L-Mg₂NF / HSE12s / calculated band gap 3.8 eV
NbWMo₂Si₈ (space group I4/mmm, No. 139) / mBEEF / density of states within about 0.4 eV of the Fermi energy 0.219 states/eV per atom
In3Ga2As4Sb (space group R3m), (11-20) surface, 6.4 Å film / PBEsol / ionisation energy 4.9 eV
Mg₅Zn₂In (space group Fmmm, No. 69), neutral oxygen interstitial, 32-atom cell, chemical potentials of the pure elements / vdW-DF (remark: doubtful: it includes the strain energy of another functional's geometry) / E_f -4.7 eV
ordered GaTe₀.₂₅Se₀.₇₅ (space group P2₁/m, No. 11), neutral selenium antisite on the gallium site (site 1 of 4), 32-atom supercell / HSE06+D3(BJ) / calculated ε(lowest unoccupied) − ε(highest occupied) 0.722 eV / cell spin magnetic moment 1 Bohr magnetons / maximum local spin moment 0.391 Bohr magnetons
V₂MnPd₆ (001) (space group C2/m, No. 12), thickness t = 7.7 Å / TM (remark: doubtful: it includes the strain energy of another functional's geometry) / surface energy 2.3 J/m^2
half-Heusler DyPtSb / PBEsol / volume 23 Å3/atom
HfFeGe (space group I4/mmm, No. 139) / r2SCAN / density of states within about 0.2 eV of the Fermi energy 0.493 states/eV per atom / spin polarization near the Fermi level 7.72 % / maximum local spin moment 2.323 Bohr magnetons
BaCaAu2 (space group P4/mmm), Hf substituting for Ba, 1 in 8 / r2SCAN+D3(BJ)+SOC / density of states within about 0.4 eV of the Fermi energy 0.597 states/eV per atom
CsIBr₂ (11-20) (space group R-3m, No. 166), thickness t = 6.4 Å / WC / ionisation energy 6.2 eV
SrLa2Sn2 (space group P4/mbm) / HISS / calculated band gap 0.0 eV
ordered ZnS₀.₆Te₀.₄ (space group Cm, No. 8), neutral tellurium antisite on the zinc site (site 2 of 5), 30-atom cell, chemical potentials of the pure elements / LDA (remark: doubtful: it includes the strain energy of another functional's geometry) / E_f 2.7 eV
Ta₂Nb₂CrN₅ (space group I4mm, No. 107) / BEEF-vdW (remark: not the ground state) / calculated band gap 0.0 eV
SrCrMn₂F₈ (100) (space group Cmmm, No. 65), thickness t = 10.5 Å / PBEsol+DMFT (remark: not the ground state) / largest long-lived d-shell local moment in the paramagnetic state 4.926 Bohr magnetons / largest instantaneous d-shell moment m_inst 4.934 Bohr magnetons
Y₃CuO (space group Cmcm, No. 63) / PBEsol / ΔEf -1.3 eV atom⁻¹
SeO₂ (space group Pmc2₁, No. 26), substitutional gold impurity at the selenium site (site 2 of 2), on 1 of 8 sublattice sites / rVV10 / cell spin magnetic moment 1 Bohr magnetons / maximum local spin moment 0.343 Bohr magnetons